compound; symmetry; functional; remark; mean electron effective mass [electron masses]
Mg2AgGaTe4; No. 121; LDA; -; 0.12
Zr2CN4; No. 164; PBEsol; -; 0.79
Cd4SSe2Te; No. 160; r2SCAN; -; 0.09
Ba2SrMgS4; No. 65; r2SCAN; doubtful; 0.47
YGaN2; No. 10; r2SCAN; -; 0.16
Y3Ag4InSe8; C2/m; r2SCAN; -; 0.28
AgInSe2O8; No. 12; HSE06; -; 0.42
Hf4Ir4BiSb3; No. 215; r2SCAN; -; 0.14
Zn5S4Te; No. 119; PBEsol+D3; -; 0.16
Mg2SnGe2O8; No. 12; r2SCAN; -; 0.33
CdZn2SeTe2; No. 119; r2SCAN; -; 0.10
Ba2SrZr3O9; No. 194; PBEsol; -; 0.57